Computed values

Formula & Case & Method & Wiberg bond order of the Ir–O(carboxyl) bond & WBI(Ir–N_amine) & Lowest Ir–O(H2O) WBI & max. WBI(Ir–OH2) \\
\hline
[Ir(C$_2$H$_4$NO$_2$)(H$_2$O)$_4$]²⁺(aq) & octahedral, singlet, ligand bound by 1 amine N and 1 carboxyl O; ligand, in any protonation state: glycinate & ωB97M-V/SMD//B3LYP-D4 with no outer waters & 0.48 & 0.54 & 0.30 & 0.38 \\